Within r2SCAN meta-GGA, Hf$_3$NiIr$_2$Zn$_2$Al (Amm2) is found to have a magnitude of C$_Q$(Ir) of 623 MHz and a position of the highest-frequency peak in the iridium NQR spectrum of 312 MHz. Y$_3$AuAl$_3$Ge$_2$ (P$\bar{6}$2m) was studied in r2SCAN meta-GGA, where its asymmetry parameter of the electric field gradient at Y equals 0.22, its Au-site V$_{zz}$ equals -7.65 ×10²¹ V/m², its asymmetry parameter of the electric field gradient at Au equals 0.00, its magnitude of C$_Q$(Au) equals 101 MHz and its position of the highest-frequency peak in the gold NQR spectrum equals 50.6 MHz. Within r²SCAN with HSE06 band edges, La on Ba's site in BaTaF7 (Pa-3) (site 4b at 0.5 0.5 0.5, in the growth that favours it most) (remark: further charges may be stable) is found to have a midgap formation energy of -1.91 eV. A zirconium interstitial in Y$_4$Zr$_3$O$_{12}$ (P$\bar{1}$) was studied in HSE06 hybrid DFT, where its E$_c$ − ε(1+/0) equals 0.93 eV and its E$_c$ − ε(0/1-) equals 0.36 eV. Holes in the valence band of Ba$_3$Ca$_2$Si$_2$N$_6$ (C2/c) was studied in r²SCAN with spin–orbit coupling, where its peak thermoelectric power factor per relaxation time at 300 K equals 6.9 ×10¹⁰ W/(m K² s), its peak thermoelectric power factor per relaxation time at 600 K equals 13 ×10¹⁰ W/(m K² s) and its peak thermoelectric power factor per relaxation time at 900 K equals 15 ×10¹⁰ W/(m K² s). CsHg$_2$AuBr$_8$ (P$\bar{1}$) was studied in r²SCAN+rVV10, where its magnitude of C$_Q$(Hg) equals 423 MHz, its position of the highest-frequency peak in the mercury NQR spectrum equals 211 MHz, its Au-site V$_{zz}$ equals -5.74 ×10²¹ V/m², its asymmetry parameter of the electric field gradient at Au equals 0.22, its magnitude of C$_Q$(Au) equals 75.9 MHz and its position of the highest-frequency peak in the gold NQR spectrum equals 38.3 MHz. Within r2SCAN meta-GGA, iridium-193 Mössbauer spectra of YRhIrGa$_2$ (I$\bar{4}$m2) is found to have a quadrupole splitting ΔE$_Q$ of Ir of 1.70 mm/s, an Ir-site V$_{zz}$ of 11.0 ×10²¹ V/m² and an asymmetry parameter of the electric field gradient at Ir of 0.00. Within r²SCAN+rVV10, TeS (P1) is found to have a u$_{rms}$(Te) along a at 298 K of 0.136 Å, a square root of the b-axis mean-square displacement of Te at 298 K of 0.145 Å, a Te c-axis RMS displacement at 298 K of 0.114 Å, a u$_{rms}$(S) along a at 298 K of 0.158 Å, a square root of the b-axis mean-square displacement of S at 298 K of 0.159 Å and a S c-axis RMS displacement at 298 K of 0.116 Å. PtCu$_2$Zn$_8$ (Imm2) was studied in r2SCAN meta-GGA, where its Pt-site V$_{zz}$ equals -8.28 ×10²¹ V/m² and its asymmetry parameter of the electric field gradient at Pt equals 0.41. Within r2SCAN meta-GGA, Hf4AuC2Bi (P-6m2) is found to have an Au-site V$_{zz}$ of -46.1 ×10²¹ V/m², an asymmetry parameter of the electric field gradient at Au of 0.00, a magnitude of C$_Q$(Au) of 609 MHz, a position of the highest-frequency peak in the gold NQR spectrum of 305 MHz and a C-site V$_{zz}$ of 0.02 ×10²¹ V/m². Within r²SCAN+U, CrNb$_3$(PO$_4$)$_6$ (R3) (300 K) is found to have an a-axis lattice thermal conductivity of a single 100 nm grain of 1.8 W/mK, a phonon thermal conductivity in the b direction inside one 100 nm grain of 1.8 W/mK and a lattice contribution to the thermal conductivity along c within one grain of size 100 nm of 1.6 W/mK. PdPtGe$_2$ (Pmn2$_1$) was studied in r2SCAN meta-GGA, where its Pt-site V$_{zz}$ equals 7.53 ×10²¹ V/m² and its asymmetry parameter of the electric field gradient at Pt equals 0.18. Au$_2$Zn$_3$Al (Cmcm) was studied in r2SCAN meta-GGA, where its Au-site V$_{zz}$ equals 4.62 ×10²¹ V/m², its asymmetry parameter of the electric field gradient at Au equals 0.86, its magnitude of C$_Q$(Au) equals 61.0 MHz and its position of the highest-frequency peak in the gold NQR spectrum equals 34.0 MHz. Within r²SCAN with HSE06 band edges, antisite lead on the zirconium sublattice in Pb$_4$ZrTi$_3$O$_{12}$ (I4mm) (growth conditions most conducive to defect formation) is found to have an E$_f$(q = 0, E$_F$ = E$_{VBM}$) of 0.84 eV. Within r²SCAN shifted to the HSE06 gap, CrO(SeO$_4$) (P$\bar{1}$) is found to have a direct absorption coefficient at 589 nm of 20 per μm. Within r²SCAN with HSE06 band edges, Tm on Mg's site in Mg3V2O8 (R-3m) (remark: further charges may be stable; 4f levels left out) is found to have an E$_c$ − ε(1+/0) of 0.89 eV. Within r2SCAN meta-GGA, BaSeO$_4$ (P2$_1$/c) (300 K) is found to have a lattice thermal conductivity (κ$_l$) along [100] of 1.8 W/mK, a lattice thermal conductivity κ$_l$ in the b direction of 1.3 W/mK and a lattice thermal conductivity along the c axis of 1.6 W/mK. orthorhombic ScGe$_2$(021)/monoclinic BiScO$_3$(010) was studied in r²SCAN+rVV10, where its interface dipole equals 1.17 eV. Rb2Cu3Br8 (P-1) was studied in r²SCAN+rVV10, where its splitting between the top valence band and the next same-spin band equals 0.05 eV. A hafnium interstitial in HfZrO$_4$ (P$\bar{4}$m2) was studied in r²SCAN with HSE06 band edges (remark: further charges may be stable), where its E$_c$ − ε(2+/1+) equals 1.68 eV. Cs$_8$Au$_3$Br$_4$ (C2/m) was studied in r²SCAN+rVV10 shifted to the HSE06 gap, where its optical anisotropy Δn in the long-wavelength limit equals 0.363 and its lowest photon energy with direct absorption coefficient α$_{dir}$ ≥ 1 μm⁻¹ equals 0.53 eV. Within HSE06 with spin–orbit coupling, holes in the valence band of 2H-MoSe$_2$ is found to have a peak thermoelectric power factor per relaxation time at 300 K of 7.4 ×10¹⁰ W/(m K² s). FeB$_2$ (P6$_3$/mmc) was studied in r²SCAN with spin–orbit coupling, where its orbital magnetic moment of iron with spins along c equals 0.006 Bohr magnetons and its Fe orbital magnetic moment (spin quantization axis along a) equals 0.006 Bohr magnetons. Within r²SCAN with spin–orbit coupling, Y3Co7B2 (P63/mmc) is found to have a magnetocrystalline anisotropy K of -0.61 MJ/m³ and a MCA energy of -0.086 meV per magnetic atom. PuNI (P4/nmm) was studied in r²SCAN+rVV10, where its average volume per atom equals 23.7 Å3/atom. Iridium-193 Mössbauer spectra of Hf$_4$Ru$_3$Ir (I4/mmm) was studied in r2SCAN meta-GGA, where its quadrupole splitting ΔE$_Q$ of Ir equals -0.19 mm/s, its Ir-site V$_{zz}$ equals -1.24 ×10²¹ V/m² and its asymmetry parameter of the electric field gradient at Ir equals 0.00. Electron carriers in ZrP$_2$ (Pnma) was studied in HSE06 with spin–orbit coupling, where its Seebeck coefficient at 600 K and a carrier concentration of 1e+20 cm⁻³ equals -3 uV/K. Within r2SCAN meta-GGA, Mn$_3$ZnGa$_2$ (P4/mmm) is found to have a distance to the convex hull of 26 meV per atom. CoNiRhIr (R3m) was studied in r2SCAN meta-GGA, where its Ir-site V$_{zz}$ equals 8.05 ×10²¹ V/m², its asymmetry parameter of the electric field gradient at Ir equals 0.00, its magnitude of C$_Q$(Ir) equals 159 MHz and its position of the highest-frequency peak in the iridium NQR spectrum equals 79.4 MHz. Within r2SCAN meta-GGA, Rb5Au2Te (I4/mcm) is found to have an Au-site V$_{zz}$ of -14.5 ×10²¹ V/m², an asymmetry parameter of the electric field gradient at Au of 0.55, a magnitude of C$_Q$(Au) of 192 MHz and a position of the highest-frequency peak in the gold NQR spectrum of 101 MHz. Within r²SCAN with spin–orbit coupling, MnP-type CoAs is found to have a magnetocrystalline anisotropy K of 0.031 MJ/m³ and a MCA energy of 0.0051 meV per magnetic atom. Mg$_8$Au$_2$Ga (C2/m) was studied in r2SCAN meta-GGA, where its Au-site V$_{zz}$ equals 5.87 ×10²¹ V/m², its asymmetry parameter of the electric field gradient at Au equals 0.61, its magnitude of C$_Q$(Au) equals 77.6 MHz and its position of the highest-frequency peak in the gold NQR spectrum equals 41.2 MHz.